Computed values

Formula	Case	Method	Remark	C 1s binding energy (referenced to the vacuum level of the adsorbate-free surface, calibrated to one measured line) [eV]
low-cristobalite SiO2 (101) facet terminated by single silanols at 4.9/nm²	C atom (in C5H5O3Ru; bonded to H, O and 2 C; one of 2 alike) of the adsorbed product of the step O-Ru(C5H5)* + O3 → O-Ru(C5H5O3)* (earlier: RuCp2 binds at O-H and loses Cp as CpH), surface coverage 0.61 nm⁻²	PBEsol ΔSCF on r2SCAN+rVV10 geometries	its lab check passed, but had no case like this; the product may have lower forms	292.00
amorphous HfO2 with 6.7 OH per nm²	C atom (bonded to 3 H and C; one of 2 alike) of intact adsorbed HNEt2, coverage 0.84 per nm²	PBEsol ΔSCF on r2SCAN+rVV10 geometries	its lab check passed, but had no case like this; one small patch, and a learned potential made the glass	289.60